With DFT-r2SCAN, we obtain for an extra Cu atom in amorphous Ta50Si20N30 (relaxed from the largest voids, mean over sites) (remark: not checked against measurements; a learned potential made the glass) an incorporation energy with respect to bulk Cu of 0.46 eV.